1. cubic CdTe in F-43m, vacancy on the Te sublattice at the (111) intrinsic SF, q = 0: PBEsol on r²SCAN geometries (remark: not checked against measurements) E_seg at the site nearest the fault plane, negative for binding -0.012 eV
2. gas-phase oxidative addition Ru(CH3)Cp(CO) + SiH4 → RuH(SiH3)(CH3)Cp(CO): r²SCAN-D4//ωB97X-D3(BJ) (remark: the same calculation in ωB97M-V missed its lab check on transition metals' reaction enthalpies; the bond is only partly broken in the product) ΔH of reaction at 298 K -158.5 kJ mol⁻¹
3. zinc-blende GeSi in F-43m, Ga_Si–V_Si complex, ordered alloy, total magnetic moment 1 μB for q = 0 and 0 μB for q = -1: DD-r²SCAN (remark: the same atoms are lower as another defect; the spin is unsure; may be a broken-symmetry spin state) E(0/-1) - E_VBM 0.23 eV, E_CBM - E(0/-1) 0.87 eV
4. elementary step SiH3F* → SiH3* + F* on Si-terminated MoSi2(10-11) (hexagonal phase): harmonic transition-state theory on RPBE//rev-vdW-DF2 (remark: the reactant is unbound in this method, so this means little) log₁₀ of the forward rate constant kf (s⁻¹) at 200 °C 1.1, log₁₀ of the forward rate constant kf (s⁻¹) at 300 °C 2.9, log₁₀ of the forward rate constant kf (s⁻¹) at 400 °C 4.2
5. gas-phase dissociative ionization e⁻ + Nb(NMe2)3 → Nb(NMe2)2⁺ + NMe2 + 2 e⁻: ωB97M-V//ωB97X-D3(BJ) (remark: not checked against measurements) thermochemical threshold Eth(0 K) 9.02 eV
6. vacuum-separated HfO2 (100) slab containing 6 cation layers and constructed from the monoclinic structure (space group P21/c), pristine surface, (1×2) cell: r²SCAN+rVV10 (remark: not checked against measurements) mean interplanar spacing of cation planes 1 and 2 over both film surfaces, indexed from each surface inwards 2.189 Å, mean interplanar spacing of cation planes 2 and 3 over both film surfaces, indexed from each surface inwards 2.786 Å, mean interplanar spacing of cation planes 3 and 4 over both film surfaces, indexed from each surface inwards 2.233 Å
7. Co substituting for Zn at the 180° domain wall on (21-30) in wurtzite ZnO, IDB* inversion domain boundary, kinks every 2½ unit cells, wall step by motion of these kinks, defect charge 0, 1 defect per 89 Å² of wall: r²SCAN+rVV10 (remark: not checked against measurements) trapping energy of the defect at the domain wall, positive if attractive 0.010 eV, defect energy offset between the two domains, magnitude 0.000 eV
8. an interstitial H2 molecule in amorphous In-Ga-Zn oxide (In:Ga:Zn = 2:2:1), Fermi level at the conduction band minimum, against H2 gas: HISS (remark: a learned potential made the glass; not checked against measurements) intact-H2 formation energy standard deviation (over sites next to voids, defect charge 0) 0.13 eV
9. fluorine incorporated in place of oxygen in an amorphous oxide of In, Ga and Zn in the atomic ratio 4:1:1, O site with d(O–Zn) = 1.96 Å and d(O–In) = 2.09, 2.14, 2.20 Å in the defect-free cell: HSE06 (relaxed in HSE06) (remark: a learned potential made the glass; not checked against measurements; one site in one model) reaction energy Er for occupying the vacant O site from ½F2 (charge state going from 0 to +1, electron chemical potential at the CBM, negative if downhill) -4.64 eV, reaction energy Er for occupying the vacant O site from ½F2 (charge state going from +2 to +1, electron chemical potential at the CBM, negative if downhill) -4.05 eV
10. amorphous Al2O3 with 7.2×10¹⁴ OH/cm², reaction [C6H6N]* + HfCl4 → Cl* + [C6H6N]HfCl3 at a full inhibitor layer of aniline (bound by aniline + OH* → C6H6N* + H2O; 4.5 per nm²), cell footprint 1.11 nm²: r²SCAN+rVV10 (remark: not checked against measurements; one patch of a glass that a learned potential made; the slab has a lower form) reaction energy to the fully separated products, referenced to the separated reactants 0.57 eV
11. gas-phase dissociative electron attachment e⁻ + SeMe(SiH3) → Se(SiH3) + CH3⁻: B2GP-PLYP-D3(BJ)//ωB97X-D3(BJ) (remark: not checked against measurements) thermochemical threshold Eth(0 K) 2.63 eV
12. the reaction Rh(acac)3* → Rh(CH3C(O)CHC(CH2)O)(acac)2* + H* on Rh(111) precovered with 1.3 acac per nm², 1.57 nm² cell, acac: acetylacetonate: harmonic transition-state theory on r²SCAN+rVV10//rev-vdW-DF2 (remark: the same calculation in rev-vdW-DF2 missed its lab check on clean surfaces' barriers; any barrier to entering the layer is left out; the slab's lower magnetic state isn't used; may be too fast, as any rise to the separated fragments isn't counted) log₁₀ of the reaction probability per gas-surface collision at 300 °C, without blocking by the layer 0.0
13. reaction [Co(H2O)6]³⁺ ⇌ [Co(OH)(H2O)5]²⁺ + H⁺ in aqueous solution: DLPNO-CCSD(T)/CBS//B3LYP-D4 plus ωB97M-V/SMD solvation with no outer waters and a literature proton hydration energy (remark: the same calculation in ωB97M-V/SMD missed its lab check; the method's mean absolute error on like measurements is 4.4 log units) acid dissociation constant (pKa) at 25 °C -9.0
14. SiH2I2 adsorbed on a freestanding graphene sheet, coverage 0.77 × 10¹⁴ cm⁻², molecular state: r²SCAN+rVV10 surface deformation energy 0.00 eV, adsorbate preparation energy 0.00 eV, E_int between the deformed adsorbate and surface -0.41 eV, change in nonlocal dispersion energy on adsorption -0.28 eV, change in zero-point energy upon adsorption 0.01 eV, maximum adsorbate vibrational wavenumber (harmonic approximation) 2262 cm^-1
15. amorphous In-Zn oxide (In:Zn = 1:2), O atom (bonded to 1 In and 2 Zn; to 2 In and 2 Zn without the defect; 3.08 Å from the defect) at interstitial H (charge -1; as H on metal; nearest metals Zn at 1.5 Å, In at 2.2 Å, Zn at 2.5 Å, In at 2.6 Å and Zn at 2.8 Å): LAK on r²SCAN geometries (remark: such values missed their lab check; a learned potential made the glass; usually not the lowest form at this charge; includes a lasting rearrangement of the glass) C_Q (e²qQ/h) of ¹⁷O -2.16 MHz
16. Mo, Cr_Mo: RPBE (remark: the same calculation in PBEsol missed its lab check) elastic dipole P, with Pij = P δij (positive for expansion of the host) -5.7 eV
17. (Zn, W) co-doped TiO2 in the α-PbO2 structure (1 Zn and 1 W on Ti sites per 8 f.u.), most favorable arrangement found, C2 symmetry, no external stress: r²SCAN+rVV10 (remark: not checked against measurements; the α-PbO2-type cell's phonons weren't tested) shortest lattice parameter 4.557 Å, median of the lattice constants a, b and c 4.913 Å, length of the longest unit-cell vector 5.556 Å, volume per formula unit 31.10 Å³, maximum ionic displacement relative to the ideal sites 0.15 Å
18. HfSi2 in Cmcm, Hf on Si's site, site of multiplicity 4 and symmetry m2m, lowest such form found: r²SCAN relaxation volume V_rel calculated with a supercell of 108 lattice sites 12.5 Å³, net atomic charge of antisite Hf from Bader analysis 0.89 e
19. cubic NiSi2 in Fm-3m, N substituting for Ni in an off-center position: PBEsol + defect scattering theory (remark: not checked against measurements; the real crystal may never be dilute in its defects) dρ_0/dc (c → 0) 32.6 μΩ cm per at.%
20. Si(100)-(2×1) with coadsorbed NH2 and H (one pair per dimer, all NH2 along one edge of the dimer row), band of the antisymmetric N-H stretch of NH2 bonded to Si (the higher in wavenumber of 2 such; one mode per cell) at the reacting site after the step N-H* + MoO2Cl2 → N-MoO2Cl* + HCl, cell covering 1.2 square nanometres: r²SCAN+rVV10 (remark: not checked against measurements; this method's intensities are noisy on Si and Ge, and weak ones by twofold or more; the product may have lower forms) surface-normal component of the infrared intensity per cell 0.7 km/mol
21. the aqueous cleavage of the Ge-H bond of GeH(SiH3)F-H (a cluster model of SiGe) by OH⁻, 3 further explicit waters, etchant at 1 mol/L, associative path: ωB97M-V/SMD//B3LYP-D4 (remark: this method missed its lab check; no saddle was found, so a constrained structure stands in for it) Gibbs free energy of the first transition state (Ge-O bond formation) relative to the separated reactants at 25 °C 38.2 kJ mol⁻¹
22. amorphous 5:1:6 indium-gallium-zinc oxide, O atom (neighbours Zn at 1.93 Å (which has 4 O), Zn at 1.94 Å (4 O), In at 2.17 Å (5 O), In at 2.44 Å (6 O); 2.37 Å from the defect) at interstitial H (charge 0; as H on metal; nearest metals Zn at 1.8 Å, Zn at 1.8 Å, In at 2.1 Å, Zn at 2.9 Å and In at 3.5 Å): r²SCAN (remark: a learned potential made the glass; the structure isn't a minimum in HSE06; this form is never the stable one in HSE06) l = 0 component of the spin population in the atom's PAW augmentation sphere 0.004 electrons, p-orbital spin population in the atom's PAW sphere 0.122 electrons
23. tetragonal polymorph of ZrO2 (P42/nmc) with 12.5% of its cation sites taken by Sc and 12.5% by Ta, cell and ions relaxed to zero stress, single Zr24Sc4Ta4O64 SQS cell: r²SCAN+rVV10 (remark: this method missed its lab check) ΔE relative to the polar Pca2_1 phase 34.5 meV per formula unit
24. reaction Ta((CH3)3CN)(NH3)* → Ta((CH3)3CNH)(NH2)* on N-terminated ε-TaN(10-11): harmonic transition-state theory on rev-vdW-DF2 (remark: this method missed its lab check on barriers; a much lower path may exist) log₁₀ of the forward rate constant kf (s⁻¹) at 200 °C 0.1, log₁₀ of the forward rate constant kf (s⁻¹) at 300 °C 2.3, log₁₀ of the forward rate constant kf (s⁻¹) at 400 °C 3.8, log10 kr (s⁻¹) for the reverse reaction at 300 °C -1.3